{"compound": "SiBr2I2* → SiBr2I* + I* on Si-terminated TiSi(210) (b < c < a)", "method": "harmonic transition-state theory on r2SCAN+rVV10//rev-vdW-DF2", "remark": "the same calculation in rev-vdW-DF2 missed its lab check on barriers; an adsorbate has partly split; it probably has a faster way to split; no saddle, as the path falls straight to the products; further bonds break past the saddle", "log10 of the forward rate constant in s⁻¹ at 200 °C": 11.2, "log10 of the forward rate constant in s⁻¹ at 300 °C": 11.4, "log10 of the forward rate constant in s⁻¹ at 400 °C": 11.5}
{"compound": "substitutional W on the Cu site at the coincidence-site interface of Al-terminated θ-CuAl2(001) and Ta-terminated WC-structured TaN(0001)", "system": "solute coverage 1 atom per 1.08 nm², 3:15 coincidence cell, 15° rotation, TaN strained 0.1% and -3.7%", "method": "RPBE", "remark": "not checked against measurements; an idealized interface, with no sites tried inside the TaN", "solute segregation energy to the energetically preferred site from a substitutional site in bulk CuAl2 (negative if bound) [eV]": -1.21}
{"compound": "outward F diffusion at the Si-terminated (112) surface of tetragonal MoSi2", "system": "F areal density 1.2 nm⁻², from the energetically preferred site 2.15–4.3 Å below the surface to that in the top 2.15 Å", "method": "BEEF-vdW on rescaled rev-vdW-DF2 geometries", "remark": "not checked against measurements; not the effective barrier, as the route passes a lower minimum that would trap the atom", "energy of the saddle point relative to the starting site, without zero-point energy [eV]": 0.82}
{"compound": "amorphous multicomponent oxide with In, Ga and Zn cations in a mole ratio of 2:1:2", "system": "Zn atom (bonded to 4 O; 3.76 Å from the defect) at an O vacancy (charge +2; the missing O was bonded to 2 In and 1 Ga; nearest metals Ga at 2.0 Å, In at 2.4 Å, In at 2.4 Å, Zn at 3.1 Å and Ga at 3.3 Å)", "method": "HSE06 on r2SCAN geometries", "remark": "such values missed their lab check; a learned potential made the glass", "⁶⁷Zn quadrupole coupling C_Q (eQV_zz/h) [MHz]": 25.6}
{"compound": "non-crystalline In-Zn oxide of metal composition In:Zn = 1:1", "system": "O atom (bonded to 3 In; 1.71 Å from the defect) at interstitial H (charge +1; as a hydroxyl; nearest metals Zn at 2.5 Å, Zn at 2.5 Å, In at 2.7 Å, In at 3.0 Å and In at 3.0 Å)", "method": "LAK on r2SCAN geometries", "remark": "such values missed their lab check; a learned potential made the glass", "C_Q(¹⁷O) [MHz]": 3.48}
{"compound": "amorphous multicomponent oxide with In, Ga and Zn cations in a mole ratio of 1:4:1", "system": "In atom (neighbours O at 2.03, 2.05, 2.07 and 2.07 Å; nearest metal Ga at 3.15 Å; 4.77 Å from the defect) at an O vacancy (charge +1; the missing O was bonded to 3 Ga; nearest metals Ga at 1.8 Å, Ga at 2.1 Å, Ga at 3.0 Å, Zn at 3.1 Å and Ga at 3.5 Å)", "method": "HSE06 on r2SCAN geometries", "remark": "not checked against measurements; a learned potential made the glass; this method's Ga and In couplings were 30 to 70% too small in two measured radicals; the isotropic part lacks core polarization; this form is never the stable one in HSE06", "¹¹⁵In isotropic hyperfine coupling constant [MHz]": 168, "smallest-magnitude principal value of the ¹¹⁵In hyperfine tensor [MHz]": 165, "¹¹⁵In HFCC (intermediate-magnitude principal component) [MHz]": 165, "¹¹⁵In HFCC (largest-magnitude principal component) [MHz]": 175}
{"compound": "Ti3AlC(001)/m-HfO2(001)/Ti3AlC(001) stack", "system": "interstitial C (0.5 Å outside the electrode's outer plane; nearest its centre are C at 0.0 Å, Al at 2.0 Å and Al at 2.0 Å) in a stack", "method": "PBEsol on r2SCAN geometries", "remark": "atoms' shifts narrowly missed their lab check; one small model of the interface; the stack's own moments are left out", "defect-induced Al 2p core-level binding energy shift (initial-state approximation, single atom at 2.0 Å from the defect centre, lower-valued of 2 groups there) [eV]": 0.00, "initial-state contribution to the defect-induced Al 2p binding-energy shift ΔEB of an individual atom 2.0 Å from the defect center (algebraically higher of 2 distinct shifts at that distance) [eV]": 0.06, "defect-induced Ti 2p core-level binding energy shift (initial-state approximation, mean of 2 atoms at 2.2 Å from the defect centre) [eV]": -0.09, "defect-induced Ti 2p core-level binding-energy shift without final-state effects, for an individual atom 2.3 Å from the defect centre [eV]": -0.02, "defect-induced Hf 4f core-level binding-energy shift without final-state effects, for an individual atom 2.6 Å from the defect centre [eV]": 0.08, "defect-induced O 1s core-level binding energy shift (initial-state approximation, single atom at 2.9 Å from the defect centre, lower-valued of 2 groups there) [eV]": -0.25}
{"compound": "intermetallic NiAl3", "space_group": "Pnma", "system": "Fe3C-type structure (c < a < b), (010)[001] shear, other stress components relaxed", "method": "r2SCAN", "minimum optical phonon frequency at Γ (14% shear strain, imaginary shown as negative) [THz]": 2.42}
{"compound": "zinc-blende BN", "system": "Fe_{B} defect, net charge: -2, number of unpaired electrons: 3", "method": "r2SCAN + T-matrix", "remark": "not checked against measurements; the defect's scattering is probably a little low; a charged defect's resonance can depend on the cell's size; leaves out scattering by the defect's spin or reorientation", "lowest resonance frequency in phonon scattering from the phase shifts, including broad resonances [THz]": 6.7}
{"compound": "the reaction CH2C(CH2)NCH* → CH2C(CH2)N* + CH* on Ni/Si-terminated NiSi(010) (axes b < a < c)", "method": "RPBE//rev-vdW-DF2", "remark": "the saddle has no imaginary mode on a rigid slab", "activation energy (Ea) relative to the adsorbed reactant state [eV]": 1.03}
{"compound": "dissociation of adsorbed MoOCl3 into adsorbed MoCl3 and O on B-precovered Mo(110) (23.2 B atoms per nm²)", "system": "1.12 nm² of surface per periodic cell", "method": "rev-vdW-DF2", "remark": "this method missed its lab check on clean surfaces' barriers; the barrier may be too high, as the path starts above the reactants' lowest state", "activation energy (Ea) relative to the adsorbed reactant state [eV]": 1.31, "transition-state energy referenced to the vapor-phase reactant [eV]": -2.09, "transition-state energy relative to that on the clean surface, both referenced to the gas phase [eV]": 2.70}
{"compound": "the reaction SiHCl* → SiCl* + H* on Co/Si-terminated CoSi(100) precovered with 13.7 Si per nm²", "system": "1.17 nm² cell", "method": "optB88-vdW//rev-vdW-DF2", "remark": "the same calculation in rev-vdW-DF2 missed its lab check on clean surfaces' barriers; the surface itself rearranges", "activation energy (Ea) relative to the adsorbed reactant state [eV]": 0.54, "reverse barrier height, Eb,rev, from products at infinite separation on the surface [eV]": 1.07, "transition-state energy relative to that on the clean surface, both referenced to the gas phase [eV]": 0.66}
{"compound": "an O vacancy in amorphous In-Ga-Zn oxide (In:Ga:Zn = 1:3:6)", "system": "mean over 4 sites with 1 Ga + 2 Zn around the O site", "method": "HSE06", "remark": "a learned potential made the glass; not checked against measurements", "lowest one-hop vacancy diffusion barrier, q = +2 [eV]": 0.80}
{"compound": "wurtzite Al0.75Sc0.25N co-doped with Zn (4.17% of cation sites) and Zr (4.17% of cation sites)", "system": "stress-free, one Al32Sc12Zr2Zn2N48 SQS, homogeneous ferroelectric reversal along the path through the layered-hexagonal nonpolar reference", "method": "HSE06 on r2SCAN+rVV10 geometries", "calculated band gap (at the transition state) [eV]": 3.0}
{"compound": "4H-SiC with SiO2 films on its polar faces", "system": "O atom (bonded to 2 Si at 1.64 to 1.66 Å with an angle of 163°; 3.5 Å from the defect's centre; 1.0 Å into the amorphous SiO2 from the interface at the Si face (0001) of 4H-SiC) at an O vacancy with added F (charge +1; 0.9 Å into the amorphous SiO2 from the interface at the Si face (0001) of 4H-SiC) in a stack", "method": "HSE06 ΔSCF", "remark": "atoms' shifts narrowly missed their lab check; one small model of the interface", "O 1s core-level shift with respect to the mean binding energy in the interior of a-SiO2 without the defect [eV]": -0.05}
{"compound": "low quartz (O2Si)", "system": "(Mg_{Si}–Li_{i}) defect complex, N↑ − N↓ equivalent to 1 μB at q = +2 and 2 μB at q = +1, higher-lying local minimum at q = +1", "method": "DD-r2SCAN", "remark": "it has rearranged away from the named sites; the same atoms are lower as another defect", "mass-weighted lattice relaxation ΔQ between the +2 and +1 charge states [amu^½ Å]": 9.82, "peak atomic displacement for the +2/+1 charge-state pair [Å]": 1.11}
{"compound": "interstitial H near the Si3N4/GaN(1-100) interface", "system": "amorphous Si3N4 layer, 0.8 Å away from interface 2, bonded to 1 nitrogen when the charge is +1, and to 1 gallium and 1 silicon when it is -1", "method": "HISS", "remark": "one site in one model; one charge is only metastable; the same calculation in HSE06 missed its lab check", "(+1/0) charge transition level above the VBM of GaN [eV]": 5.45}
{"compound": "non-crystalline In-Zn oxide of metal composition In:Zn = 1:5", "system": "O atom (bonded to 4 Zn; 3.45 Å from the defect) at an O vacancy (charge +2; the missing O was bonded to 1 In and 3 Zn; nearest metals Zn at 2.0 Å, Zn at 2.2 Å, Zn at 2.5 Å, In at 2.6 Å and In at 3.3 Å)", "method": "LAK on r2SCAN geometries", "remark": "such values missed their lab check; a learned potential made the glass", "C_Q(¹⁷O) [MHz]": -1.26}
{"compound": "amorphous In-Ga-Zn oxide (In:Ga:Zn = 5:1:3)", "system": "O atom (bonded to 3 In and 1 Zn at 2.00 to 2.23 Å), defect-free, quenched sample 6", "method": "LAK on r2SCAN geometries", "remark": "such values missed their lab check; a learned potential made the glass; the sign means little, as η is near 1", "C_Q(¹⁷O) [MHz]": -1.34}
{"compound": "monoclinic HfO2", "space_group": "P21/c", "system": "(Mg_{Hf}–Va_{O}) defect complex, on O bonded to 4 Hf at 2.20 Å on average, magnetization 1 μB per cell at charge -1 and 0 μB per cell at charge -2, not the lowest-energy form at charge -1", "method": "DD-r2SCAN", "mass-weighted lattice relaxation ΔQ between the -1 and -2 charge states [amu^½ Å]": 2.87, "peak atomic displacement for the -1/-2 charge-state pair [Å]": 0.11}
{"compound": "a-Si3N4 surface (4.3 NH2 nm⁻², 4.3 NH nm⁻²)", "system": "band of the antisymmetric N-H stretch of weakly hydrogen-bonded NH2 bonded to Hf and Si (one mode per cell) at the reacting site after the step N-H* + HfCl4 → N-HfCl3* + HCl, cell covering 1.2 square nanometres", "method": "rev-vdW-DF2", "remark": "one small patch, and a learned potential made the glass; the product may have lower forms", "average length of the stretching bonds [Å]": 1.026}
{"compound": "amorphous indium tin oxide (In:Sn = 5:1 in atomic ratio) with interstitial hydrogen", "system": "charge state +1, H forms a hydroxyl on an O with two In neighbours (2.10, 2.33 Å), nearest other O 2.17 Å from H", "method": "r2SCAN", "remark": "a learned potential made the glass; this method's wavenumbers just missed their lab check", "ν_O-H (harmonic) [cm⁻¹]": 3647, "d_O-H [Å]": 0.971, "Bader charge of the hydrogen atom [e]": 0.58}
{"compound": "short-circuited Ru(0001)/HfO2(111)/Ru(0001) capacitor with a polar Pca2_1 film", "system": "6 cation planes thick, hcp Ru strained to fit the film, abrupt single-domain model, polarization counted from cubic fluorite, with 1/2 O removed and 1/2 N added for each outermost cation at its top interface, polarized away from the top interface", "method": "RPBE on r2SCAN+rVV10 geometries", "remark": "not checked against measurements; includes any change in the interface's reconstruction", "energy change from the stoichiometric interface (relative to O2 and N2 at 0 K, uncorrected) [eV per O replaced]": 2.28}
{"compound": "NbAs (niobium arsenide)", "space_group": "I41md", "system": "substrate-free layer, 1.13 nm thick, parallel to the (112) plane, 10 atomic planes, asymmetric terminations, Nb-terminated upper surface with an ordered array of 3.2 O adatoms per nm², 300 K, current parallel to [1-10]", "method": "PBEsol + non-self-consistent spin-orbit coupling on rescaled r2SCAN geometries", "remark": "not checked against measurements; functionals differ widely on its moments", "Sharvin conductance per unit width [G₀/nm]": 1.76, "ballistic conductance normalised to cross-sectional area [×10¹⁵ S/m²]": 0.121, "ballistic conductance per unit area normalised by its bulk value": 2.32, "bulk-normalized conductivity (CRTA, same τ as bulk)": 0.721}
{"compound": "short-circuited Mo(110)/Hf0.5Zr0.5O2(001)/Mo(110) capacitor with a polar Pca2_1 film", "system": "8 cation planes thick, ordered alloy, bcc Mo strained to fit the film, abrupt single-domain model, polarization counted from cubic fluorite, with 1/2 O removed and 1/2 F added for each outermost cation at its top interface", "method": "RPBE on r2SCAN+rVV10 geometries", "remark": "not checked against measurements; such voltages were far off in lab checks, mostly with the wrong sign", "built-in bias from the top-minus-bottom electron barrier difference at zero electric displacement [V]": 0.01}
{"compound": "wurtzite GaN", "space_group": "P63mc", "system": "(As_{N}–Fe_{Ga}) defect complex, Q = -1, S = 2, ~C1", "method": "PBEsol on HSE06 geometries", "total net spin on arsenic atoms [electrons]": 0.09, "total net spin on iron atoms [electrons]": 3.25, "total net spin on gallium atoms [electrons]": 0.17, "total net spin on nitrogen atoms [electrons]": 0.49}
{"compound": "a-InGaZnO4 model prepared by cooling at 270 K/ps", "system": "O atom (bonded to 3 In and 1 Zn; to 4 In and 1 Zn without the defect; 3.64 Å from the defect) at interstitial H (charge -1; as a hydroxyl; nearest metals Zn at 2.3 Å, Zn at 2.4 Å, In at 3.0 Å, Ga at 3.0 Å and In at 3.0 Å)", "method": "r2SCAN", "remark": "not checked against measurements; a learned potential made the glass; metals trap two of the electrons, and in HSE06 such forms are almost never as stable as charge +1; without the cell's charged background, about 0.2 eV higher per unit of positive charge; with the core hole its sign may differ", "initial-state ΔBE(O 1s) vs. the O mean in the defect-free film [eV]": -0.17, "defect-induced initial-state shift in the O 1s binding energy of the same atom [eV]": -0.37}
{"compound": "4H-CSi", "space_group": "P63mc", "system": "Ta_{Si} defect, 4H polytype, charge 0, spin 1/2, on the quasi-cubic site of Si, about C1 symmetry, nucleus: Ta with 5 C at 2.02 to 2.92 Å, part of the defect and with the most spin", "method": "HSE06", "remark": "not fully relaxed", "Voronoi atomic spin population ρ [electrons]": 0.605, "site-projected net spin of s character (PAW sphere) [electrons]": 0.113, "site-projected net spin of p character (PAW sphere) [electrons]": -0.001, "d-orbital spin population in the atom's PAW sphere [electrons]": 0.558}
{"compound": "non-crystalline Ga-Zn oxide of metal composition Ga:Zn = 2:1", "system": "Ga atom (neighbours O at 1.87, 1.92, 1.96 and 2.08 Å; H at 1.61 Å; nearest metal Zn at 2.86 Å; 1.61 Å from the defect) at an O vacancy with one H 2.5 Å away (charge -1; as H on metal; the missing O was bonded to 2 Ga and 2 Zn; the metals nearest to the vacant site are Zn at 1.6 Å, Ga at 2.1 Å, Ga at 2.2 Å, Zn at 2.4 Å and Ga at 3.6 Å)", "method": "HSE06 ΔSCF on r2SCAN geometries", "remark": "not checked against measurements; a learned potential made the glass; metals trap two of the electrons; without the cell's charged background, about 0.2 eV higher per unit of positive charge", "Ga 2p XPS binding energy shift vs. the mean over Ga atoms in the defect-free film [eV]": -0.75}
{"compound": "polar orthorhombic (Pca21) HfO2 with Ce on 12.5% of the cation sites", "system": "clamped to the polar phase's (111) plane at +2% biaxial strain, in its own lowest orientation, one quasi-random Hf28Ce4O64 cell", "method": "LDA", "remark": "not checked against measurements", "shortest axis of the pseudocubic unit cell [Å]": 5.077, "intermediate-length cell edge in the pseudocubic setting [Å]": 5.095, "longest pseudocubic lattice constant [Å]": 5.259}
{"compound": "amorphous multicomponent oxide with In, Ga and Zn cations in a mole ratio of 4:1:1", "system": "In atom (bonded to 6 O; 3.00 Å from the defect) at an O vacancy holding two H (charge 0; as two H on metals; the missing O was bonded to 3 In; nearest metals In at 2.1 Å, In at 2.2 Å, In at 2.2 Å, In at 3.0 Å and In at 3.4 Å)", "method": "HSE06 on r2SCAN geometries", "remark": "such values missed their lab check, which had only other elements; a learned potential made the glass; the sign means little, as η is near 1", "¹¹⁵In quadrupolar coupling constant C_Q [MHz]": 211}
{"compound": "interstitial O atom in the vicinity of the a-HfO2/a-InGaZnO4 interface", "system": "1.1 Å into the amorphous HfO2 from interface 2, bonded to 1 Hf + 1 O + 1 Zn at charge +2, bonded to 3 Hf at charge -2", "method": "r2SCAN", "remark": "one site in one model; its depth differs with its charge; the same calculation in HSE06 missed its lab check", "effective U for charge state 0 [eV]": 1.79}